First-principles data

Calculations on triclinic Li2IrI3Br3 [P1, No. 1] with r2SCAN+D3(BJ) yield an average distance d_avg from I to the 3 nearest atoms of 2.833 Å.
With DFT-HSE06, we obtain for a (110) film of La2AuGe (about 10 Å thick (on the ordered crystal's own axes), with Lu for the outermost La) a computed bandgap energy of 0.00 eV.
Calculations on monoclinic Cu2InAlS2Se2(100) surface [C2, No. 5] (11.0 Å thin film) with DFT-r2SCAN yield an ionisation energy of 5.01 eV.
Calculations on Si-site P (site 7 of 9) in monoclinic ordered Ge0.4375Si0.5625 [Cm, No. 8] (5.56% P substitution) with DFT-r2SCAN yield a cell length a of 12.93 Å, a lattice parameter b of 3.931 Å, a cell parameter along the c axis of 13.50 Å, an average bond length at the dopant site (4 nearest neighbors) of 2.397 Å and a relative change in volume per atom of -0.392 %.
With PET-OMat-S (machine-learned potential), we obtain for Hf5Fe4Pd [P4/mmm] a frequency of the lowest Γ-point optical mode (negative values denote imaginary frequencies) of 37.90 cm^-1.
Calculations on a neutral vacancy on the Rh sublattice in tetragonal YbRh2Si2 [I4/mmm, No. 139] (supercell of 25 atoms) with DFT-r2SCAN yield a mean outward relaxation of the nearest neighbours around the defect of -0.155 Å and a largest displacement magnitude among host-lattice atoms of 0.166 Å.
With DFT-HSE06, we obtain for orthorhombic Ni5Si(010) surface [Cmmm, No. 65] (10.2 Å thin film) (remark: doubtful) a net spin moment of 0.41 μB/atom.
With vdW-DF3-opt2, we obtain for the (001) surface of GaAlCl4 [P21/c] (4.7 Å film) an ionisation energy of 7.19 eV.
With WC, we obtain for monoclinic VMo4(001) surface [C2/m, No. 12] (10.7 Å thin film) a N(E) within ~0.2 eV of E_F of 0.768 states/eV per atom.
With vdW-DF2, we obtain for anticotunnite Mg2Si(010) surface (8.3 Å thin film) a N(E) within ~0.2 eV of E_F of 0.101 states/eV per atom.
With PET-OMat-S (machine-learned potential), we obtain for rhombohedral Ru2Co5 [R-3m, No. 166] a ΔE_f of 0.14 eV per atom.
Calculations on monoclinic Sn6Se3S2 [C2/m, No. 12] with r2SCAN-L (remark: doubtful: it includes the strain energy of another functional's geometry) yield a ΔE_f of -0.30 eV per atom.
With BEEF-vdW, we obtain for Sc-site Ti (site 2 of 3) in monoclinic Sc5Ir6Sn [C2/m, No. 12] (substituted fraction x = 1/10) a substitution energy E_sub of 0.53 eV.
Calculations on 9R-BaGeO3 with DFT (LDA) yield a ΔE_f of -2.70 eV per atom.
Calculations on a neutral Sr interstitial in SrRh2O6 [P-31m] (27-atom cell) with DFT-PBEsol yield a N(E) within ~0.4 eV of E_F of 0.719 states/eV per atom, a degree of spin polarisation around E_F of -3.35 %, a cell spin magnetic moment of 2.32 μB and a maximum site-projected spin moment of 0.253 μB.
Calculations on tetragonal Nb5Ir4Rh(101) surface [P4/mmm, No. 123] (11.2 Å thin film) with SG4 yield a N(E) within ~0.2 eV of E_F of 0.819 states/eV per atom.
Calculations on a neutral Ta-on-Sb antisite in tetragonal Ti5TaSb2 [P-4m2, No. 115] (supercell of 32 atoms) with DFT-HSE06 yield a N(E) within ~0.4 eV of E_F of 0.942 states/eV per atom.
With DFT-r2SCAN, we obtain for rhombohedral Ti6GaN(11-20) surface [R-3, No. 148] (7.7 Å thin film) a surface energy of 2.32 J/m².
Calculations on a neutral Ca-on-Hf antisite in hexagonal CaHfCu4Al2 [P-6m2, No. 187] (32-atom simulation cell, with respect to the elemental phases) with DFT-PBEsol yield a defect formation enthalpy ΔH_f of 0.99 eV.
Calculations on Zn3Ga5 [R-3m] with WC yield a ΔE_f of 0.04 eV per atom.
Calculations on a thin film exposing the (100) face of Pt2Pd2Sn (thickness ≈ 9 Å, indexed as {100} in the underlying tetragonal cell, Ni substituted for the outermost Pd) with BEEF-vdW yield a N(E) within ~0.2 eV of E_F of 0.874 states/eV per atom, a degree of spin polarisation around E_F of -31.66 % and a maximum site-projected spin moment of 0.516 μB.
Calculations on the (010) surface of Li2ZrO3 [Cmmm] (4.7 Å film) with HSE12s yield a conduction band minimum below the vacuum level of 1.54 eV.
With PET-OMat-S (machine-learned potential), we obtain for monoclinic Zr6B2CS3 [C2/m, No. 12] a compression modulus of 144 GPa.
With DFT-PBEsol, we obtain for a neutral Ti vacancy (7-fold site) in Zr3Ti4NiSi8 [Pm] (32-atom cell, from the pure elements) a defect formation enthalpy ΔH_f of 3.59 eV.
Calculations on a neutral vacancy on the C sublattice (site 4 of 6) in monoclinic Hf7TaC6N2 [Cm, No. 8] (supercell of 48 atoms) with DFT-HSE06 yield a N(E) within ~0.4 eV of E_F of 0.157 states/eV per atom.
With SevenNet-l3i5 (machine-learned potential), we obtain for Te-site Ge (site 1 of 5) in rhombohedral Ga7Te10 [R32, No. 155] (substituted fraction x = 1/20) a substitution energy E_sub of 1.28 eV.
With GAM, we obtain for tetragonal BaCdBiF [P4/nmm, No. 129] a hole effective mass (harmonic mean over directions) of 0.213 m_0.
Calculations on monoclinic Ir2NiGe4(001) surface [C2/m, No. 12] (11.1 Å thin film) with HISS (remark: doubtful: it includes the strain energy of another functional's geometry) yield a surface energy of 1.58 J/m².
Calculations on C-site B in rhombohedral Hf2ZrC2 [R-3m, No. 166] (substituted fraction x = 1/14) with DFT-HSE06 yield a N(E) within ~0.4 eV of E_F of 0.380 states/eV per atom.
Calculations on the (001) surface of Tl2Pd3Se4 [Fmmm] (12.0 Å film) with vdW-DF2 yield an ionisation energy of 4.91 eV.
Calculations on monoclinic CoNi4 [C2/m, No. 12] with DFT-r2SCAN yield a cell length a of 4.252 Å, a lattice parameter b of 2.456 Å, a cell parameter along the c axis of 10.20 Å, a density ρ of 9.244 g/cm3, a mean NN distance of 2.455 Å and an average distance d_avg from Co to the 12 nearest atoms of 2.462 Å.
With DFT-PBEsol, we obtain for Bi-site Cd (site 2 of 2) in orthorhombic Sr2Bi2O5 [Pnma, No. 62] (substituted fraction x = 1/8) a substitution energy E_sub of 2.51 eV.